Computed values

MnCoPt6 (space group P4/mmm) was studied in r2SCAN, where its Mn quadrupolar coupling constant CQ (absolute value) equals 0.423 MHz and its highest nuclear quadrupole resonance frequency of manganese equals 0.127 MHz.
Bi₆GeSe₁₀ (space group #166) was studied in r²SCAN + SOC (remark: The undoped crystal's own electrons and holes change the coefficient by 10 μV/K or more up to 10¹⁸ per cm³ at 300 K, up to 10¹⁹ at 600 K and up to 10²⁰ at 900 K, and the second set's often at heavier doping and lower temperature too. Those values, of which some even have their sign reversed, hang on the gap, and on giving electrons and holes the same relaxation time. r2SCAN usually makes a gap too narrow. HSE06 gives these bands a gap of 0.18 eV), where its intrinsic Seebeck coefficient at 600 K equals -67 μV/K.